Calculated properties

formula & system & method & remark & log10 of the reactive sticking probability at 300 °C, assuming no blocking by the layer \\
\hline
the reaction NH3* → NH2* + H* on Ru(0001) precovered with 1.9 acac per nm² & 1.59 nm² cell, acac: acetylacetonate & harmonic transition-state theory on RPBE//rev-vdW-DF2 & the barrier may be too high, as the path starts above the reactants' lowest state; any barrier to entering the layer is left out & -10.8 \\
elementary step MoCl5* → MoCl4* + Cl* on Cl-covered Mo(110) with 5.3 preadsorbed Cl atoms per nm² & A = 1.12 nm² & harmonic transition-state theory on rev-vdW-DF2 & this method missed its lab check on clean surfaces' barriers; the layer rearranges into a higher form than its reference, and a lower one may exist; the barrier may be too low, as DFT didn't follow the whole path & 0.0 \\
HCOOH* → HCOO* + H* on Rh(111) precovered with 6.0 Cl/nm² & A = 1.01 nm² & harmonic transition-state theory on optB88-vdW//rev-vdW-DF2 & the same calculation in rev-vdW-DF2 missed its lab check on clean surfaces' barriers; any barrier to entering the layer is left out & -1.0 \\